Calculated properties

HSE06 run on SrMn4O8 (C2/m) finished: theoretical band gap Eg = 2.52 eV
r2SCAN run on Zr4AlPN2 (P-6m2) finished: plasma energy ħω_p = 2.86 eV, r.m.s. Fermi speed = 4.07 ×10⁵ m/s, resistivity–mean free path product (ρλ) = 26.4 ×10⁻¹⁶ Ω m², minimum unscreened plasma frequency = 2.58 eV, highest plasma frequency ωp in any direction = 2.99 eV, resistivity scaling figure of merit ρλ for the best axis = 25.1 ×10⁻¹⁶ Ω m²
r2SCAN run on lead metagermanate (PbGeO3) (R-3) finished: mean Bader atomic volume of lead = 24.7 Å3, mean Bader atomic volume of germanium = 8.1 Å3, mean Bader atomic volume of oxygen = 15.8 Å3
HSE06 run on Cs3Ge2Br5Cl2 (I4/mmm) finished: theoretical smallest direct band-gap energy Eg,dir = 1.41 eV, theoretical fundamental gap including spin–orbit effects = 1.34 eV